Calculated properties

| formula | space group | system | method | remark | result |
|---|---|---|---|---|---|
| VIr2Zn | P4/mmm, no. 123 | at 2 GPa | r2SCAN | - | volume change -0.797 % |
| YRu2Cu2C | P4/mmm, no. 123 | - | r2SCAN | - | electronic density of states near the Fermi level (within about 0.2 eV) 0.664 states/eV per atom; intraband plasma frequency ω_p (isotropic average) 3.713 eV; bare in-plane plasma frequency ω_p,ab 3.674 eV; bare c-axis plasma frequency ω_p,c 3.791 eV; bulk resistivity × MFP, directional mean 12.99 10⁻¹⁶ Ω m²; basal-plane resistivity scaling figure of merit (ρ_0λ) 12.49 10⁻¹⁶ Ω m² |
| MnHfN2 | P3m1, no. 156 | - | SevenNet-0 (machine-learned potential) | without LO-TO splitting | highest optical phonon frequency at Γ 541 cm⁻¹ |
| Ti6PdAu | Pm-3, no. 200 | - | optPBE-vdW | - | atomic volume 17 Å^3/atom |
| MgCN2 | R-3m, no. 166 | - | AFQMC | - | cohesive energy per atom 5.394 eV atom⁻¹ |
| Rb2CuBr3Cl | Amm2 | on the lattice of Rb2AgBr3Cl | LDA | - | largest local magnetic moment (spin contribution) 0.000 Bohr magnetons |
| Ba2MgCd3Ge4 | C222, no. 21 | +1% biaxial strain in the (001) plane | PET-OMAD-S (machine-learned potential) | - | lowest optical-branch frequency at the BZ center (negative for an imaginary mode) 28.41 cm⁻¹ |
| PtPdAl2 | Fm-3m, no. 225 | - | RPA@r2SCAN | - | formation energy from the elements -1.0 eV atom⁻¹ |